First-principles data

r2SCAN+D3(BJ) run on hexagonal Ca6Ag6SbAsP4 [P-6] finished: mixing energy relative to Ca3Ag3AsP2 and Ca3Ag3SbP2 in the P-62m structure = 4.282 meV/atom